First-principles data

ZrNb3Fe8 (space group P3m1, #156), (10-10) slab
functional: DFT (r2SCAN)
surface energy: 2.53 J/m²

Y2Br3 (space group C2/m, #12)
functional: hybrid DFT (HSE06)
theoretical least direct gap: 1.26 eV

Cu6ThO8 (space group Fm-3m, #225)
functional: r2SCAN+U, by a search for non-collinear orders
net moment with spins free to turn: 0.00 μB per formula unit

MoSn3As6 (space group P-1)
functional: r2SCAN+rVV10
net magnetic moment: 0.00 μB per atom

VBO4 (space group I41/amd, #141)
functional: DFT (r2SCAN)
formation energy: -2.34 eV per atom

CsMnO2 (space group I41/amd, #141)
functional: r2SCAN+U
density: 4.57 g/cm³
energy above competing phases: 142 meV/atom
states at Fermi level: 0.29 per eV per atom

dhcp Co (space group P63/mmc, #194)
functional: DFT (r2SCAN)
bulk modulus: 223 GPa
lab value: Co (hcp, P63/mmc): bulk modulus = 190 GPa (polycrystal)

Ru2InSb5 (space group Cmc21, #36)
functional: r2SCAN+rVV10
density: 8.82 g/cm³
energy above competing phases: 180 meV/atom
cohesive energy: 3.84 eV/atom
states at Fermi level: 0.51 per eV per atom

NaLiCuOF2 (space group I4/mmm)
functional: DFT (r2SCAN)
net magnetic moment: 0.00 μB per atom

Al2GeSiTe6 (space group R-3, #148)
functional: r2SCAN+rVV10
theoretical least direct gap: 1.54 eV

CoRhGe (space group Pnma, #62)
functional: DFT (PBEsol)
formation energy: -0.31 eV per atom

PoTeSe (space group P21/m), (011) surface
functional: r2SCAN+rVV10
remark: perhaps lowered by a distortion
surface energy: 0.24 J/m²

Ti4Cr2C5As (space group P63/mmc, #194), double counting: fixed, bands: r2scan, kelvin: 600
functional: r2SCAN+DMFT at 600 K with a fixed double counting
magnetic ions' share of the states at the poorer edge of the gap by DMFT, taken as 0 if there is no gap or a wide band sets it: 0.00 %

double perovskite Ba2CaIrO6
functional: DFT (r2SCAN)
density: 6.83 g/cm³
energy above competing phases: -97 meV/atom
cohesive energy: 5.41 eV/atom

La2(Te2O4)(SO4)2 (space group P21/c, #14)
functional: r2SCAN+rVV10
volume: 15.4 Å³ per atom

Ba2Ni2PdO5 (space group I-4m2, #119)
functional: DFT (r2SCAN)
density: 6.15 g/cm³
energy above competing phases: 176 meV/atom
cohesive energy: 4.80 eV/atom